DFT results

With DFT-PBEsol, we obtain for ordered MgSn0.25Ge0.25Si0.5O3 [P1] (-1% biaxial strain parallel to (100)) a lattice constant a of 5.477 Å, a lattice constant b of 6.787 Å, a lattice constant c of 6.881 Å, a density of 3.777 g/cm³, a mean distance to the nearest neighbour of 1.771 Å and a shortest distance from Si to its first shell of neighbours of 1.626 Å.